First-principles data

monoclinic BaO6PbTi2 in Cm, #8 was studied in WC (remark: doubtful: it includes the strain energy of another functional's geometry), where its formation energy equals -2.79 eV per atom.

Within r²SCAN, cubic MoPtTi2 in Fm-3m, #225 is found to have a formation energy of -0.71 eV per atom.

tetragonal GeSTh in I4/mmm, #139 was studied in PET-MAD-S 1.6 (machine-learned potential), where its formation energy equals -1.63 eV per atom.

orthorhombic GeNa2O3 in Cmc21, #36 was studied in GGA-PBEsol, where its formation energy equals -1.83 eV per atom.

Within r²SCAN, orthorhombic CHf3N2 in Cmmm, #65 is found to have a formation energy of -1.69 eV per atom.

Within LDA, monoclinic Bi4Cl3P3 in Cm, #8 (remark: doubtful: it includes the strain energy of another functional's geometry) is found to have a formation energy of -0.27 eV per atom.

Within revPBE, tetragonal CaHf2O6Sr in P4/mmm, #123 (remark: doubtful: it includes the strain energy of another functional's geometry) is found to have a formation energy of -3.15 eV per atom.

Within GGA-PBE, tetragonal HfNbO8Zr2 in P-4m2, #115 (remark: doubtful: it includes the strain energy of another functional's geometry) is found to have a formation energy of -3.14 eV per atom.

Within GGA-PBE, tetragonal Fe8P8Sm3Y in P4/mmm, #123 is found to have a formation energy of -1.01 eV per atom.

triclinic As2In4NP in P1, #1 (P1 order with 58% unlike pairs) was studied in r²SCAN, where its formation energy equals -0.19 eV per atom.

Within GGA-PBEsol, hexagonal MoScTi6 in P-6m2, #187 is found to have a formation energy of 0.10 eV per atom.

Within PET-OMat-S (machine-learned potential), WTaSe4 in P-6m2 (remark: doubtful: it includes the strain energy of another functional's geometry) is found to have a formation energy of -0.66 eV per atom.